r2SCAN meta-GGA run on Sr₃Ni in Pnma, #62 finished: plasma frequency = 1.78 eV, Fermi-surface rms average of vF = 2.79 ×10⁵ m/s, λ × ρ0 = 46.7 ×10⁻¹⁶ Ω m², smallest principal plasma frequency = 1.35 eV, Drude plasma energy (maximum over directions) = 2.23 eV, ρλ product along the best axis = 31.1 ×10⁻¹⁶ Ω m²
r2SCAN meta-GGA run on La₇Al in Fm-3m, #225 finished: plasma frequency = 3.18 eV, Fermi-surface rms average of vF = 3.45 ×10⁵ m/s, λ × ρ0 = 17.6 ×10⁻¹⁶ Ω m²
r2SCAN meta-GGA run on PdPtCu₂ in Cmmm, #65 finished: plasma frequency = 6.24 eV, Fermi-surface rms average of vF = 5.84 ×10⁵ m/s, λ × ρ0 = 8.54 ×10⁻¹⁶ Ω m², smallest principal plasma frequency = 5.71 eV, Drude plasma energy (maximum over directions) = 6.98 eV, ρλ product along the best axis = 6.31 ×10⁻¹⁶ Ω m²
r2SCAN meta-GGA run on Fe₂Ni in C2/m, #12 finished: plasma frequency = 6.35 eV, Fermi-surface rms average of vF = 4.67 ×10⁵ m/s, λ × ρ0 = 8.96 ×10⁻¹⁶ Ω m², smallest principal plasma frequency = 6.17 eV, Drude plasma energy (maximum over directions) = 6.50 eV, ρλ product along the best axis = 7.33 ×10⁻¹⁶ Ω m²
r2SCAN meta-GGA run on CaMgAu4 in C2/m finished: plasma frequency = 5.77 eV, Fermi-surface rms average of vF = 8.83 ×10⁵ m/s, λ × ρ0 = 14.0 ×10⁻¹⁶ Ω m², smallest principal plasma frequency = 4.95 eV, Drude plasma energy (maximum over directions) = 6.66 eV, ρλ product along the best axis = 10.9 ×10⁻¹⁶ Ω m²
r2SCAN meta-GGA run on TaNb₂W₃ in P4/mmm, #123 finished: plasma frequency = 7.51 eV, Fermi-surface rms average of vF = 7.38 ×10⁵ m/s, λ × ρ0 = 7.40 ×10⁻¹⁶ Ω m², smallest principal plasma frequency = 6.67 eV, Drude plasma energy (maximum over directions) = 7.89 eV, ρλ product along the best axis = 6.62 ×10⁻¹⁶ Ω m²
r2SCAN meta-GGA run on La₂RhGe₂ in C2/m, #12 finished: plasma frequency = 2.38 eV, Fermi-surface rms average of vF = 2.62 ×10⁵ m/s, λ × ρ0 = 27.7 ×10⁻¹⁶ Ω m², smallest principal plasma frequency = 1.94 eV, Drude plasma energy (maximum over directions) = 2.94 eV, ρλ product along the best axis = 22.5 ×10⁻¹⁶ Ω m²
r2SCAN+rVV10 run on PdPtTe3 in R-3m finished: plasma frequency = 3.93 eV, Fermi-surface rms average of vF = 6.70 ×10⁵ m/s, λ × ρ0 = 22.6 ×10⁻¹⁶ Ω m², smallest principal plasma frequency = 2.66 eV, Drude plasma energy (maximum over directions) = 4.43 eV, ρλ product along the best axis = 18.0 ×10⁻¹⁶ Ω m²
r2SCAN meta-GGA run on BaInSi in P63/mmc finished: plasma frequency = 2.67 eV, Fermi-surface rms average of vF = 4.13 ×10⁵ m/s, λ × ρ0 = 29.6 ×10⁻¹⁶ Ω m², smallest principal plasma frequency = 2.65 eV, Drude plasma energy (maximum over directions) = 2.70 eV, ρλ product along the best axis = 29.2 ×10⁻¹⁶ Ω m²
r2SCAN meta-GGA run on CuZn₁₅ in P-6m2, #187 finished: plasma frequency = 7.30 eV, Fermi-surface rms average of vF = 12.6 ×10⁵ m/s, λ × ρ0 = 12.6 ×10⁻¹⁶ Ω m², smallest principal plasma frequency = 6.90 eV, Drude plasma energy (maximum over directions) = 8.03 eV, ρλ product along the best axis = 10.5 ×10⁻¹⁶ Ω m²
r2SCAN+rVV10 run on Y₂Te in Pnma, #62 finished: plasma frequency = 1.86 eV, Fermi-surface rms average of vF = 2.31 ×10⁵ m/s, λ × ρ0 = 36.4 ×10⁻¹⁶ Ω m², smallest principal plasma frequency = 1.61 eV, Drude plasma energy (maximum over directions) = 2.13 eV, ρλ product along the best axis = 30.8 ×10⁻¹⁶ Ω m²
r2SCAN meta-GGA run on MgHfZr₂ in P4/mmm, #123 finished: plasma frequency = 3.93 eV, Fermi-surface rms average of vF = 3.72 ×10⁵ m/s, λ × ρ0 = 12.9 ×10⁻¹⁶ Ω m², smallest principal plasma frequency = 3.47 eV, Drude plasma energy (maximum over directions) = 4.14 eV, ρλ product along the best axis = 11.1 ×10⁻¹⁶ Ω m²
r2SCAN meta-GGA run on Ti₆InSn in Amm2, #38 finished: plasma frequency = 2.05 eV, Fermi-surface rms average of vF = 1.79 ×10⁵ m/s, λ × ρ0 = 22.8 ×10⁻¹⁶ Ω m², smallest principal plasma frequency = 1.55 eV, Drude plasma energy (maximum over directions) = 2.50 eV, ρλ product along the best axis = 15.3 ×10⁻¹⁶ Ω m²
r2SCAN meta-GGA run on Sc2ZrIr9 in P4/mmm finished: plasma frequency = 5.41 eV, Fermi-surface rms average of vF = 3.97 ×10⁵ m/s, λ × ρ0 = 7.51 ×10⁻¹⁶ Ω m², smallest principal plasma frequency = 4.93 eV, Drude plasma energy (maximum over directions) = 5.64 eV, ρλ product along the best axis = 6.97 ×10⁻¹⁶ Ω m²
r2SCAN meta-GGA run on Y₈Ag₂In in C2/m, #12 finished: plasma frequency = 1.41 eV, Fermi-surface rms average of vF = 1.99 ×10⁵ m/s, λ × ρ0 = 53.6 ×10⁻¹⁶ Ω m², smallest principal plasma frequency = 1.28 eV, Drude plasma energy (maximum over directions) = 1.58 eV, ρλ product along the best axis = 45.3 ×10⁻¹⁶ Ω m²
r2SCAN meta-GGA run on Ca₃Zn₄Si₄ in Immm, #71 finished: plasma frequency = 2.49 eV, Fermi-surface rms average of vF = 5.47 ×10⁵ m/s, λ × ρ0 = 48.0 ×10⁻¹⁶ Ω m², smallest principal plasma frequency = 1.25 eV, Drude plasma energy (maximum over directions) = 3.58 eV, ρλ product along the best axis = 25.3 ×10⁻¹⁶ Ω m²
r2SCAN meta-GGA run on ZrCu8In3 in R3m finished: plasma frequency = 3.44 eV, Fermi-surface rms average of vF = 5.04 ×10⁵ m/s, λ × ρ0 = 24.2 ×10⁻¹⁶ Ω m², smallest principal plasma frequency = 3.43 eV, Drude plasma energy (maximum over directions) = 3.45 eV, ρλ product along the best axis = 23.7 ×10⁻¹⁶ Ω m²
r2SCAN meta-GGA run on CrCoNi14 in Amm2 finished: plasma frequency = 3.49 eV, Fermi-surface rms average of vF = 2.10 ×10⁵ m/s, λ × ρ0 = 10.2 ×10⁻¹⁶ Ω m², smallest principal plasma frequency = 2.78 eV, Drude plasma energy (maximum over directions) = 3.82 eV, ρλ product along the best axis = 8.34 ×10⁻¹⁶ Ω m²
r2SCAN meta-GGA run on Co₄PdAl₅ in P4/mmm, #123 finished: plasma frequency = 3.78 eV, Fermi-surface rms average of vF = 4.64 ×10⁵ m/s, λ × ρ0 = 17.5 ×10⁻¹⁶ Ω m², smallest principal plasma frequency = 3.56 eV, Drude plasma energy (maximum over directions) = 3.89 eV, ρλ product along the best axis = 16.4 ×10⁻¹⁶ Ω m²
r2SCAN meta-GGA run on Nb₆Ru₅Ir in Cm, #8 finished: plasma frequency = 3.56 eV, Fermi-surface rms average of vF = 4.00 ×10⁵ m/s, λ × ρ0 = 17.8 ×10⁻¹⁶ Ω m², smallest principal plasma frequency = 2.80 eV, Drude plasma energy (maximum over directions) = 4.51 eV, ρλ product along the best axis = 11.2 ×10⁻¹⁶ Ω m²
r2SCAN meta-GGA run on TiW2B2 in P4/mbm finished: plasma frequency = 3.61 eV, Fermi-surface rms average of vF = 5.53 ×10⁵ m/s, λ × ρ0 = 21.6 ×10⁻¹⁶ Ω m², smallest principal plasma frequency = 3.40 eV, Drude plasma energy (maximum over directions) = 3.99 eV, ρλ product along the best axis = 18.6 ×10⁻¹⁶ Ω m²
r2SCAN meta-GGA run on RhAl₇ in Fm-3m, #225 finished: plasma frequency = 6.76 eV, Fermi-surface rms average of vF = 8.49 ×10⁵ m/s, λ × ρ0 = 9.41 ×10⁻¹⁶ Ω m²
r2SCAN meta-GGA run on β-AuSe finished: plasma frequency = 1.70 eV, Fermi-surface rms average of vF = 4.90 ×10⁵ m/s, λ × ρ0 = 99.1 ×10⁻¹⁶ Ω m², smallest principal plasma frequency = 0.75 eV, Drude plasma energy (maximum over directions) = 2.73 eV, ρλ product along the best axis = 40.9 ×10⁻¹⁶ Ω m²
r2SCAN meta-GGA run on Sc₈NiZn₂ in C2/m, #12 finished: plasma frequency = 1.39 eV, Fermi-surface rms average of vF = 1.53 ×10⁵ m/s, λ × ρ0 = 43.2 ×10⁻¹⁶ Ω m², smallest principal plasma frequency = 1.16 eV, Drude plasma energy (maximum over directions) = 1.65 eV, ρλ product along the best axis = 32.2 ×10⁻¹⁶ Ω m²